CCSD(T)//ωB97X-D3(BJ) predicts that the gas-phase dissociation acnac → CH3NCCHC(O)CH3 + CH3 (parent molecule: the neutral radical of the 4-methylamino-3-penten-2-onato ligand) (remark: not checked against measurements) has a dissociation energy at 0 K of 1.59 eV. B2GP-PLYP-D3(BJ)//ωB97X-D3(BJ) predicts that the gas-phase dissociation SnMe3(iPr) → SnMe3 + iPr (remark: not checked against measurements) has a dissociation energy at 0 K of 2.64 eV. ωB97M-V//ωB97X-D3(BJ) predicts that the Ru(CO)3 + Br channel of gas-phase RuBr(CO)3 dissociation (remark: not checked against measurements) has a dissociation energy at 0 K of 3.11 eV. CCSD(T)//ωB97X-D3(BJ) gives the gas-phase dissociation SiHFI → SiHI + F (remark: not checked against measurements) a dissociation energy at 0 K of 5.02 eV. PBE0-D3(BJ)//ωB97X-D3(BJ) predicts that the Se(NCO) + H channel of gas-phase SeH(NCO) dissociation (remark: not checked against measurements) has a dissociation energy at 0 K of 2.90 eV. B2GP-PLYP-D3(BJ)//ωB97X-D3(BJ) predicts that the ZrF(NH2) + F channel of gas-phase ZrF2(NH2) dissociation (remark: not checked against measurements; a ground state's spin is unsure) has a dissociation energy at 0 K of 7.04 eV. PBE0-D3(BJ)//ωB97X-D3(BJ) predicts that the gas-phase dissociation Si(vinyl)Cl3 → SiCl3 + C2H3 (remark: not checked against measurements) has a dissociation energy at 0 K of 4.13 eV. CCSD(T)//ωB97X-D3(BJ) gives vapor-phase Ir(CO)(PF3) splitting into neutral Ir(CO) and PF3 fragments (remark: not checked against measurements) a dissociation energy at 0 K of 1.83 eV. PBE0-D3(BJ)//ωB97X-D3(BJ) gives the TaO2 + Cl channel of gas-phase TaO2Cl dissociation (remark: not checked against measurements) a dissociation energy at 0 K of 4.51 eV. B2GP-PLYP-D3(BJ)//ωB97X-D3(BJ) predicts that the gas-phase dissociation SiMeBr2 → SiBr2 + CH3 (remark: not checked against measurements) has a dissociation energy at 0 K of 2.05 eV. CCSD(T)//ωB97X-D3(BJ) predicts that the CCl + Cl channel of gas-phase CCl2 dissociation (remark: not checked against measurements) has a dissociation energy at 0 K of 3.26 eV. r²SCAN-D4//ωB97X-D3(BJ) gives the gas-phase dissociation AsH(OMe) → As(OMe) + H (remark: not checked against measurements) a dissociation energy at 0 K of 2.83 eV. PBE0-D3(BJ)//ωB97X-D3(BJ) predicts that the RuO2 + O channel of gas-phase RuO3 dissociation (remark: not checked against measurements) has a dissociation energy at 0 K of 4.17 eV. PBE0-D3(BJ)//ωB97X-D3(BJ) predicts that the gas-phase dissociation RhCp(CO)(PF3) → RhCp(PF3) + CO (remark: not checked against measurements; a ground state's spin is unsure) has a dissociation energy at 0 K of 2.55 eV. PBE0-D3(BJ)//ωB97X-D3(BJ) gives the C2F + F channel of gas-phase C2F2 dissociation (parent molecule: difluoroacetylene) (remark: not checked against measurements) a dissociation energy at 0 K of 5.38 eV. PBE0-D3(BJ)//ωB97X-D3(BJ) gives the SnF + I channel of gas-phase SnFI dissociation (remark: not checked against measurements) a dissociation energy at 0 K of 2.84 eV. ωB97M-V//ωB97X-D3(BJ) predicts that the gas-phase dissociation TaCl4(SMe) → TaCl3(SMe) + Cl (remark: not checked against measurements) has a dissociation energy at 0 K of 3.54 eV. r²SCAN-D4//ωB97X-D3(BJ) predicts that the gas-phase dissociation Ga(NMe2)2 → Ga(NMe2) + NMe2 (remark: not checked against measurements) has a dissociation energy at 0 K of 1.04 eV. B2GP-PLYP-D3(BJ)//ωB97X-D3(BJ) gives the gas-phase dissociation Mo(NMe2)3 → Mo(NMe2)2 + NMe2 (remark: not checked against measurements) a dissociation energy at 0 K of 3.25 eV. CCSD(T)//ωB97X-D3(BJ) predicts that the gas-phase dissociation SnHMe3 → SnMe3 + H (remark: not checked against measurements) has a dissociation energy at 0 K of 3.27 eV. ωB97M-V//ωB97X-D3(BJ) predicts that the gas-phase dissociation Hdmap → CH3CH(CH2)OH + NMe2 (parent molecule: 1-dimethylamino-2-propanol) (remark: not checked against measurements) has a dissociation energy at 0 K of 3.44 eV. PBE0-D3(BJ)//ωB97X-D3(BJ) predicts that the gas-phase dissociation ZrO → Zr + O (remark: not checked against measurements; a ground state's spin is unsure; an atom's spin-orbit lowering may be too small) has a dissociation energy at 0 K of 7.75 eV. ωB97M-V//ωB97X-D3(BJ) predicts that the gas-phase dissociation CrO2Me2 → Cr(O)Me2 + O (remark: not checked against measurements; unsure, as CCSD(T) disagrees; the double hybrid and the other functionals disagree) has a dissociation energy at 0 K of 4.61 eV. B2GP-PLYP-D3(BJ)//ωB97X-D3(BJ) predicts that the RhBr + Cl channel of gas-phase RhClBr dissociation (remark: not checked against measurements) has a dissociation energy at 0 K of 2.90 eV. ωB97M-V//ωB97X-D3(BJ) predicts that the gas-phase dissociation C6H5Cl → Ph + Cl (parent molecule: chlorobenzene) (remark: not checked against measurements) has a dissociation energy at 0 K of 4.21 eV. PBE0-D3(BJ)//ωB97X-D3(BJ) gives the Ir(PF3)2 + H channel of gas-phase IrH(PF3)2 dissociation (remark: not checked against measurements) a dissociation energy at 0 K of 3.14 eV. r²SCAN-D4//ωB97X-D3(BJ) gives the gas-phase dissociation Mo(O)EtCl → Mo(O)Et + Cl (remark: not checked against measurements; a ground state's spin is unsure) a dissociation energy at 0 K of 4.56 eV. PBE0-D3(BJ)//ωB97X-D3(BJ) predicts that the CoCl2 + F channel of gas-phase CoFCl2 dissociation (remark: not checked against measurements) has a dissociation energy at 0 K of 2.85 eV. B2GP-PLYP-D3(BJ)//ωB97X-D3(BJ) gives the gas-phase dissociation SiCl2(OEt) → SiCl(OEt) + Cl (remark: not checked against measurements) a dissociation energy at 0 K of 2.68 eV. ωB97M-V//ωB97X-D3(BJ) predicts that the gas-phase dissociation Ta(NEt)Br3 → Ta(NEt)Br2 + Br (remark: not checked against measurements) has a dissociation energy at 0 K of 4.12 eV. r²SCAN-D4//ωB97X-D3(BJ) gives the gas-phase dissociation Ni(CO)(CNMe) → Ni(CNMe) + CO (CNMe: methyl isocyanide) (remark: not checked against measurements) a dissociation energy at 0 K of 2.46 eV. r²SCAN-D4//ωB97X-D3(BJ) predicts that the gas-phase dissociation BCl(NEt2) → B(NEt2) + Cl (remark: not checked against measurements) has a dissociation energy at 0 K of 4.14 eV.